DFT results

hybrid DFT (HSE06) run on ordered Hf0.5Zr0.5O2 (space group Pc), aluminum-yttrium pair (Al_Hf–Y_Hf), polar orthorhombic phase, Hf and Zr in alternate (001) planes, charge -1, spin 1/2, about C1 symmetry, nucleus: Hf with 7 O at 2.06 to 2.22 Å, 3.63 Å from the atom with the most spin (remark: this charge is never the stable one; the isotropic part lacks core polarization) finished: A_iso(¹⁷⁷Hf) = -8.08 MHz, ¹⁷⁷Hf anisotropic hyperfine parameter b (A∥ = a + 2b) = 0.28 MHz